First-principles data

Sb2O3 (Pccn) by optB88-vdW → E_form -1.43 eV per atom [measured: formation enthalpy = -705 kJ/mol (orthorhombic, 298 K)]